r²SCAN+U run on CaFeO2Br (C2/m) finished: a-axis electron effective mass = 27 m_0, me*[010] = 40 m_0
r2SCAN run on monoclinic Ba2MgIn2 (No. 12) finished: average partial charge on barium by Bader partitioning = 1.12 e, average partial charge on magnesium by Bader partitioning = 1.04 e, average partial charge on indium by Bader partitioning = -1.64 e
r2SCAN run on cesium-intercalated graphite (CsC8) (No. 180) finished: cesium electric field gradient (Vzz) = -15.9 ×10²¹ V/m², quadrupole asymmetry parameter for cesium = 0.02, Cs NQCC (absolute value) = 1.32 MHz, maximum cesium nuclear quadrupole resonance (NQR) frequency = 0.282 MHz
r2SCAN run on trigonal Ti3NbAl2 (No. 164) finished: shear modulus of elasticity = 68.4 GPa, tensile modulus = 175 GPa, Poisson's ratio σ = 0.28, ρ = 4.85 g/cc, bulk modulus = 129 GPa, Ranganathan–Ostoja-Starzewski anisotropy index = 0.06